First-principles data

Crystal & Case & Functional & Remark & Result \\
\hline
a free-standing (110) film of 8 cation layers cut from polar orthorhombic (Pca21) HfO2 & polar axis c, in-plane lattice relaxed, with areas as cut, bare & HSE06 on r2SCAN+rVV10 geometries & this method missed its lab check; the k-mesh can miss a band edge & bulk-referenced ionization potential (average of the two surfaces) 7.00 eV \\
a free-standing (011) film of 8 cation layers cut from polar orthorhombic (Pca21) ZrO2 & polar axis c, at -1.5% biaxial strain, with 1 × (OH⁻ added on the positive face and H⁺ added on the negative face) per 37 Å² cell & one-shot HSE06 on r2SCAN+rVV10 orbitals and geometries & this method missed its lab check; sensitive to the arrangement of H; the k-mesh can miss a band edge & ionisation energy from the bulk band edge (polarisation's positive face) 7.92 eV; ionization energy from the bulk VBM at the negative polar surface 7.04 eV \\
free-standing Hf$_{0.5}$Zr$_{0.5}$O$_2$ slab (parent phase: monoclinic P21/c, orientation: (010), cation layers: 6) & Hf and Zr in alternate planes, at -1.5% biaxial strain, bare & HSE06 on r2SCAN+rVV10 geometries & this method missed its lab check; the k-mesh can miss a band edge & ionization energy from the bulk VBM at the surface with the higher vacuum level 9.10 eV; depth of the bulk valence band maximum below the lower of the two surface vacuum levels 9.07 eV \\
a free-standing (001) film of 7 cation layers cut from rutile (P42/mnm) GeO2 & bare & HSE06 on r2SCAN+rVV10 geometries & not checked against measurements; the k-mesh can miss a band edge & mean IE of the two faces 8.09 eV; mean electron affinity of the two faces 5.53 eV; calculated bandgap (counting any surface states) 2.56 eV \\